Calculated properties

- diamond cubic Si in Fd-3m, interstitial Cu, charge 0, spin 1/2, about Td symmetry, nucleus: Cu with 10 Si at 2.42 to 2.76 Å, part of the defect and with the most spin: PBEsol on HSE06 geometries (remark: not checked against measurements; probably depends on the cell's size) e²Qq/h for ⁶³Cu 0.00 MHz
- α-quartz SiO2, complex of a Ga-for-Si substitution and a Cu interstitial, charge -1, spin 1/2, about C1 symmetry, nucleus: Cu with 2 O at 1.96 to 2.29 Å and 1 Si at 2.34 Å, part of the defect and with the most spin: DD-PBE0 on HSE06 geometries (remark: not checked against measurements; this charge is never the stable one) e²Qq/h for ⁶³Cu 49.0 MHz
- alpha-Al2O3, complex of a Ga-for-Al substitution and a Cu interstitial, charge 0, spin 1/2, about C3 symmetry, nucleus: Cu with 1 Ga at 2.10 Å, 6 O at 2.12 to 2.17 Å and 1 Al at 2.28 Å, part of the defect, 2.1 Å from the atom with the most spin: r²SCAN on HSE06 geometries (remark: not checked against measurements; this charge is never the stable one) e²Qq/h for ⁶³Cu -7.06 MHz
- cubic BN, Cu-for-B substitution, charge -1, spin 1/2, about Cs symmetry, nucleus: Cu with 4 N at 1.81 to 1.82 Å, part of the defect and with the most spin: PBEsol on HSE06 geometries (remark: not checked against measurements) e²Qq/h for ⁶³Cu 32.3 MHz
- monoclinic HfO2 in P2_1/c, complex of a Sr-for-Hf substitution and a Cu interstitial, charge 0, spin 1/2, about C1 symmetry, nucleus: Cu with 4 O at 1.90 to 1.93 Å and 2 Hf at 2.55 Å, part of the defect and with the most spin: DD-PBE0 on HSE06 geometries (remark: not checked against measurements) e²Qq/h for ⁶³Cu 13.8 MHz
- wurtzite ZnO, complex of a Cu-for-Zn substitution and a Mg-for-Zn substitution, charge 0, spin 1/2, about C1 symmetry, nucleus: Cu with 4 O at 1.89 to 2.04 Å, part of the defect and with the most spin: r²SCAN on HSE06 geometries (remark: not checked against measurements) e²Qq/h for ⁶³Cu -132 MHz